Computed values

Calculations on EuGe2-type BaSi$_2$ (uniaxial strain ε = -2% along [1$\bar{1}$00]) with WC yield a density of states within about 0.2 eV of the Fermi level of 0.320 states/eV per atom, a mean Fermi velocity of 5.709 10⁵ m/s, an energy relative to the unstrained cell of 2.894 meV/atom and a uniaxial stress, positive in tension of -1.727 GPa.
With WC, we obtain for Cu$_4$FeAl$_5$ (P4/mmm) a density of states within about 0.2 eV of the Fermi level of 0.248 states/eV per atom.
With PBEsol, we obtain for V$_2$Cr$_3$ (I4/mmm) (under biaxial strain of -3% in the (001) plane, other dimensions fixed) a density of states within about 0.2 eV of the Fermi level of 0.594 states/eV per atom, an energy relative to the unstrained cell of 44.06 meV/atom and a mean in-plane stress, positive in tension of -21.02 GPa.
Calculations on V2Re7 (P-3m1) (-2.4% biaxial strain in the (0001) plane, other dimensions held) with r2SCAN+SOC yield a density of states within about 0.2 eV of the Fermi level of 0.697 states/eV per atom, an energy relative to the unstrained cell of 44.83 meV/atom and a mean in-plane stress, positive in tension of -22.00 GPa.
With PBEsol, we obtain for NiRh$_7$Pd$_2$ (C2) (biaxial ε$_∥$ = +0.8%, (001) plane) a density of states within about 0.2 eV of the Fermi level of 1.622 states/eV per atom, a spin polarisation near the Fermi level of -1.34 %, a largest spin moment on one atom of 0.311 μB, an energy relative to the unstrained cell of 2.855 meV/atom and a mean in-plane stress, positive in tension of 4.067 GPa.
Calculations on Y$_2$MnRu$_2$ (Immm) with LDA yield a density of states within about 0.2 eV of the Fermi level of 1.067 states/eV per atom, a spin polarisation near the Fermi level of 5.48 % and a largest spin moment on one atom of 3.038 μB.
With PBEsol, we obtain for WC (P4/nmm) (+1.5% biaxial strain in the (100) plane) a density of states within about 0.2 eV of the Fermi level of 0.473 states/eV per atom, a mean Fermi velocity of 7.212 10⁵ m/s, an energy relative to the unstrained cell of 7.987 meV/atom and a mean in-plane stress, positive in tension of 8.118 GPa.
With r²SCAN, we obtain for FeCo$_7$ (P$\bar{6}$m2) a density of states within about 0.2 eV of the Fermi level of 0.907 states/eV per atom, a spin polarisation near the Fermi level of -73.80 % and a largest spin moment on one atom of 2.870 μB.
With MS1, we obtain for Hf$_5$Te$_4$ (I4/m) (applied [001]–[100] shear of +4.5%) a density of states within about 0.2 eV of the Fermi level of 0.537 states/eV per atom.
With PBEsol, we obtain for Pb$_3$HgTe$_4$ (P4/mmm) (under 6 GPa pressure) (remark: doubtful: the average over energy may be far from the value at the Fermi level itself, and can even change the other way) a density of states within about 0.2 eV of the Fermi level of 0.296 states/eV per atom.
Calculations on Nb$_2$TaVGe$_2$ (Immm) with HSEsol+SOC yield a density of states within about 0.2 eV of the Fermi level of 0.439 states/eV per atom.
Calculations on TiMo$_5$Ir$_2$ (P$\bar{4}$m2) with PBEsol yield a density of states within about 0.2 eV of the Fermi level of 1.016 states/eV per atom.
With r²SCAN, we obtain for NiGe (P2$_1$3) (ε = +2% along [111], all other strain components zero) (remark: doubtful: the average over energy may be far from the value at the Fermi level itself, and can even change the other way) a density of states within about 0.2 eV of the Fermi level of 0.395 states/eV per atom.
With PBEsol, we obtain for Mn3Fe3Co2Ni2 (P4mm) (remark: doubtful) a density of states within about 0.2 eV of the Fermi level of 1.330 states/eV per atom, a spin polarisation near the Fermi level of 22.11 % and a largest spin moment on one atom of 2.264 μB.
Calculations on Cd$_3$PbS$_3$Se (P4/mmm) (with the lattice vectors of Cd$_3$HgS$_3$Se) with vdW-DF2 yield a density of states within about 0.2 eV of the Fermi level of 0.139 states/eV per atom.
With r²SCAN, we obtain for Pt$_7$In$_3$ (C2/m) (ε = +1.6% along [010], all other strain components zero) a density of states within about 0.2 eV of the Fermi level of 0.528 states/eV per atom, an energy relative to the unstrained cell of 3.347 meV/atom and a uniaxial stress, positive in tension of 3.960 GPa.
With mBEEF, we obtain for Ag$_2$Cu$_5$ (I4/mmm) a density of states within about 0.2 eV of the Fermi level of 0.283 states/eV per atom.
Calculations on NbAg$_3$ (P4/nmm) (uniaxial strain ε = -1.5% along [001]) with HSE06 yield a density of states within about 0.2 eV of the Fermi level of 0.370 states/eV per atom.
Calculations on Y$_2$Ni$_3$InGe$_4$ (P$\bar{4}$m2) with PBEsol (remark: doubtful) yield a density of states within about 0.2 eV of the Fermi level of 0.332 states/eV per atom.
With HSE06, we obtain for BaZnPbGa$_2$ (Imm2) a density of states within about 0.2 eV of the Fermi level of 0.210 states/eV per atom.
Calculations on NpAsS (P4/nmm) with WC yield a density of states within about 0.2 eV of the Fermi level of 1.710 states/eV per atom, a spin polarisation near the Fermi level of 86.56 % and a largest spin moment on one atom of 3.378 μB.
With PBEsol, we obtain for Co$_3$Ni (P6$_3$/mmc) a density of states within about 0.2 eV of the Fermi level of 0.678 states/eV per atom, a spin polarisation near the Fermi level of -53.38 %, a largest spin moment on one atom of 1.616 μB, a magnetocrystalline anisotropy (positive for an easy axis) of 0.006 meV/atom, a magnetocrystalline anisotropy per volume (positive for an easy axis) of 0.093 MJ/m³ and an orbital moment of the most magnetic element of 0.066 μB.
With AM05, we obtain for Y$_3$CoAg$_2$ (P4/mmm) a density of states within about 0.2 eV of the Fermi level of 0.831 states/eV per atom, a spin polarisation near the Fermi level of -2.09 % and a largest spin moment on one atom of 0.797 μB.
Calculations on CdSnBi2 (Fm-3m) with PBEsol yield a density of states within about 0.2 eV of the Fermi level of 0.578 states/eV per atom and a mean Fermi velocity of 8.672 10⁵ m/s.
With PBEsol, we obtain for ordered Ta$_{0.5}$Nb$_{0.5}$Co$_3$ (Pmm2) a density of states within about 0.2 eV of the Fermi level of 1.259 states/eV per atom, a spin polarisation near the Fermi level of -18.61 %, a shear modulus (Hill average) of 109.3 GPa, a Young's modulus (Hill average) of 282.3 GPa, a largest spin moment on one atom of 0.622 μB and a Poisson's ratio (Hill average) of 0.291.
With vdW-DF2, we obtain for VMn$_2$Si (P4/mmm) (under biaxial strain of +3% in the (001) plane, other dimensions fixed) a density of states within about 0.2 eV of the Fermi level of 0.757 states/eV per atom, a mean Fermi velocity of 2.184 10⁵ m/s, a spin polarisation near the Fermi level of -81.04 %, a largest spin moment on one atom of 0.675 μB, a magnetocrystalline anisotropy (positive for an easy axis) of -0.012 meV/atom and a magnetocrystalline anisotropy per volume (positive for an easy axis) of -0.157 MJ/m³.
With r2SCAN+D3(BJ), we obtain for NbMo$_2$Se$_4$Te$_2$ (P$\bar{6}$m2) (remark: doubtful) a density of states within about 0.2 eV of the Fermi level of 0.252 states/eV per atom and a largest spin moment on one atom of 0.382 μB.
Calculations on FePdCu$_2$ (I$\bar{4}$m2) with PBEsol yield a density of states within about 0.2 eV of the Fermi level of 0.830 states/eV per atom, a mean Fermi velocity of 2.865 10⁵ m/s, a spin polarisation near the Fermi level of -65.08 %, a largest spin moment on one atom of 2.907 μB, a magnetocrystalline anisotropy (positive for an easy axis) of -0.014 meV/atom and a magnetocrystalline anisotropy per volume (positive for an easy axis) of -0.176 MJ/m³.
Calculations on Rb2LiCdF6 (Fm-3m) (-0.5% biaxial strain in the (001) plane) with OFR2 yield a density of states within about 0.2 eV of the Fermi level of 0.737 states/eV per atom.
Calculations on orthorhombic Ru₂RhAgAl₆ (Amm2, orthorhombic) with HISS yield a density of states within about 0.2 eV of the Fermi level of 0.219 states/eV per atom.
Calculations on Co2PtAl3 (Cmmm) with HISS yield a density of states within about 0.2 eV of the Fermi level of 0.203 states/eV per atom.
Calculations on Nb$_2$V$_3$Mo (R$\bar{3}$m) with HSE06 yield a density of states within about 0.2 eV of the Fermi level of 0.343 states/eV per atom.